Calculated properties

Q: What does r2SCAN give for YGaC3 (space group No. 191)?
A: The width of the photon-energy range with indefinite permittivity is 0.00 eV, the CIE 1976 a,b chroma is 4, the lightness index L* is 76, the color coordinate a* is -2, the CIELAB yellow-blue coordinate b* is 3 and the plasma energy (minimum over polarisation directions) is 2.73 eV.